DFT results

At the r2SCAN meta-GGA level, tetragonal C₂Co₁₁Mn₇ [P4₂/m] shows a volume of 11 Å³/atom.
At the r²SCAN+rVV10 level, monoclinic Mg₃Se₅Ti [P2₁/m] shows a density of 4.48 g/cm³, an energy above competing phases of 24 meV/atom, a cohesive energy of 4.05 eV/atom and a states at Fermi level of 0.03 per eV per atom.
At the r²SCAN+U level, AlV2O4 [P212121] shows a theoretical band gap of 0.6 eV.
According to r2SCAN meta-GGA, orthorhombic CrNiSi₂ [Pbam] has a largest atomic moment of 2.74 μB, a magnetisation of 0.00 T, a size of the spin polarisation at Fermi level of 0.00 % and a lead of parallel spins over the best other order of -31 meV per magnetic atom.
According to r²SCAN+U, Ni6FeO7 [C2] has a theoretical least direct gap of 2.00 eV.
At the r²SCAN+D4 level, CdGaBiSe [P-6m2] shows a density of 6.63 g/cm³, an energy above competing phases of 280 meV/atom and a states at Fermi level of 0.34 per eV per atom.
According to r2SCAN meta-GGA, Zr2Re3Zn [R-3m] has an energy of formation of -0.4 eV/atom.
At the r²SCAN+rVV10 level, triclinic BS₃SeV [P1̄] shows a volume of 18 Å³/atom.
According to r2SCAN meta-GGA, orthorhombic HfO₅Zn₃ [Pca2₁] has a net moment of 0.0 μB/atom.
According to r2SCAN meta-GGA, Zr2CuSi [Pmc21] has an energy of formation of -0.6 eV/atom.
According to r²SCAN+U, trigonal Al₂Li₃MnNbO₇ [P3m1] has a magnetisation with spins free to turn of 0.00 T and a net moment per magnetic atom with spins free to turn of 0.00 μB.
At the r2SCAN meta-GGA level, a (110) slab of tetragonal Fe₆MoTi₂ [I4₁/amd] shows a surface energy of 2.7 J/m2.